monoclinic Ta3Hg2Se6 (Pc, no. 7); r2SCAN+rVV10; D_calc 9.08 g cm⁻³; decomposition energy (negative if stable) 11 meV per atom; energy of cohesion 4.64 eV atom⁻¹; electronic DOS g(EF) 0.48 per eV per atom
tetragonal Nb4N5 (I4/m, no. 87); DFT-r2SCAN; D_calc 7.24 g cm⁻³; decomposition energy (negative if stable) 26 meV per atom; energy of cohesion 6.74 eV atom⁻¹; electronic DOS g(EF) 0.20 per eV per atom
cubic InNb6Sb (Pm-3, no. 200); DFT-PBEsol; D_calc 9.11 g cm⁻³; decomposition energy (negative if stable) 24 meV per atom; electronic DOS g(EF) 1.40 per eV per atom
monoclinic Mn3WB4 (Pm, no. 6); DFT-r2SCAN; D_calc 8.98 g cm⁻³; decomposition energy (negative if stable) 16 meV per atom; energy of cohesion 5.74 eV atom⁻¹; electronic DOS g(EF) 0.23 per eV per atom
cubic CsRuC3N3 (I-43m, no. 217); r2SCAN+rVV10; D_calc 3.70 g cm⁻³; decomposition energy (negative if stable) -47 meV per atom; energy of cohesion 5.90 eV atom⁻¹
K6SrI8 (Fm-3m); DFT-r2SCAN; D_calc 3.13 g cm⁻³; decomposition energy (negative if stable) 1 meV per atom; energy of cohesion 2.89 eV atom⁻¹
trigonal Be2NOF5 (P3, no. 143); r2SCAN+rVV10; D_calc 2.28 g cm⁻³; decomposition energy (negative if stable) 23 meV per atom; energy of cohesion 4.70 eV atom⁻¹
tetragonal CuNi6Co (P4/mmm, no. 123); DFT-r2SCAN; D_calc 9.25 g cm⁻³; decomposition energy (negative if stable) 23 meV per atom; energy of cohesion 4.55 eV atom⁻¹; electronic DOS g(EF) 0.94 per eV per atom
monoclinic Pb13Ga2Y5 (Pm, no. 6); DFT-r2SCAN; D_calc 9.89 g cm⁻³; decomposition energy (negative if stable) 49 meV per atom; energy of cohesion 3.52 eV atom⁻¹; electronic DOS g(EF) 0.54 per eV per atom
Rb2Pd3PtSe6 (P-3m1); r2SCAN+rVV10; D_calc 6.08 g cm⁻³; decomposition energy (negative if stable) 8 meV per atom; energy of cohesion 3.81 eV atom⁻¹
CaHo2Mg2Al15 (R-3m); DFT-r2SCAN; D_calc 3.71 g cm⁻³; electronic DOS g(EF) 0.31 per eV per atom
Ca2ReC2 (Pnma); DFT-r2SCAN; D_calc 5.35 g cm⁻³; decomposition energy (negative if stable) 53 meV per atom; energy of cohesion 5.49 eV atom⁻¹; electronic DOS g(EF) 0.22 per eV per atom
orthorhombic Be2GaO5B (Imma, no. 74); DFT-r2SCAN; D_calc 4.07 g cm⁻³; decomposition energy (negative if stable) 81 meV per atom; energy of cohesion 5.97 eV atom⁻¹
hexagonal Bi3PbRh4 (P-6m2, no. 187); DFT-PBEsol; D_calc 12.61 g cm⁻³; electronic DOS g(EF) 0.52 per eV per atom
orthorhombic BiSnZnNa (P212121, no. 19); DFT-r2SCAN; D_calc 6.15 g cm⁻³; decomposition energy (negative if stable) 44 meV per atom; energy of cohesion 2.19 eV atom⁻¹
monoclinic TiNa2OS2 (P21/c, no. 14); r2SCAN+rVV10; D_calc 2.40 g cm⁻³; decomposition energy (negative if stable) -8 meV per atom; energy of cohesion 4.64 eV atom⁻¹